According to DFT (r2SCAN), orthorhombic SrPdIn [#57] has a colour CIELAB (L*) of 84, a colour CIELAB (a*) of -3, a colour CIELAB (b*) of 7 and a colour CIELAB (C*) of 8. According to DFT (r2SCAN), cubic Ni₇Ir [#225] has a plasma frequency of 5.29 eV, a rms Fermi velocity of 3.03 ×10⁵ m/s, a resistivity times mean free path of 6.57 ×10⁻¹⁶ Ω m² and a spin polarisation of current of 11 %. At the DFT (r2SCAN) level, Tb2O2S [P-3m1] shows a nearest neighbours (Tb–O) of 2.28 Å and a nearest neighbours (Tb–S) of 2.89 Å. At the r2SCAN+rVV10 level, rhombohedral InTeS₂ [#166] shows a wavelength (dip in reflectance) of 480 nm and a reflectance (dip in reflectance) of 23 %. At the hybrid DFT (HSE06) level, tetragonal La₂MgO₄ [#139] shows a computed band gap of 3.82 eV. According to DFT (r2SCAN), tetragonal La₄Mg₃Fe [#123] has a log moment slope with log volume of 0.43 and a hydrostatic bulk modulus of 35.4 GPa. At the DFT (r2SCAN) level, orthorhombic Na₂PdS₂ [#71] shows a nearest neighbours (Pd–S) of 2.36 Å and a nearest neighbours (Na–S) of 2.99 Å. At the DFT (r2SCAN) level, tetragonal Zr₁₂ZnAl₃ [#123] shows a states at the Fermi level of 0.80 per eV per atom.